{"compound": "NaNSiO", "space_group": "R3m", "method": "r2SCAN", "remark": "doubtful: the gap is so narrow that the bands may be inverted", "hole conductivity effective mass (directional harmonic mean) [m0]": 1.066}
{"compound": "ordered Ga0.5Al0.5N", "space_group": "P4/mmm", "system": "uniaxial strain ε = +0.75% along [110]", "method": "revPBE+D3(BJ)", "calculated band gap E_g [eV]": 1.19}